According to r²SCAN+U, monoclinic Cl2 Ni1 O6 [#4] has a G-modulus of 14 GPa and a Young's modulus of 35 GPa.

At the r²SCAN level, rhombohedral Ir1 La1 Ru3 Sb12 [#148] shows a G-modulus of 69 GPa and a Young's modulus of 170 GPa.